Calculated properties

gas-phase dissociation HNMe2 → NMe2 + H, parent molecule: dimethylamine by r2SCAN-D4//ωB97X-D3(BJ) (remark: not checked against measurements) → bond dissociation energy at 0 K 3.69 eV